Simulation summary

Q: What does SevenNet-0+D3(BJ) (machine-learned potential) give for ScInO3 (Pnma)?
A: The VRH shear modulus G is 60.38 GPa, the Young's modulus (Voigt–Reuss–Hill average) is 159.5 GPa, the ω_max(Γ) of the simulation cell is 648.8 cm⁻¹, the Poisson's ratio (Voigt–Reuss–Hill average) is 0.321, the v_L (polycrystal) is 6.340 km s⁻¹ and the S-wave velocity of the polycrystalline material is 3.258 km s⁻¹.

Task: estimate the SevenNet-0 (machine-learned potential) result for MgInBr2Cl (P4/mmm).
Answer: VRH shear modulus G 11.29 GPa, Young's modulus (Voigt–Reuss–Hill average) 29.94 GPa, elastic constant C11 43.21 GPa, elastic constant C12 19.05 GPa, elastic constant C13 19.34 GPa and elastic constant C33 57.28 GPa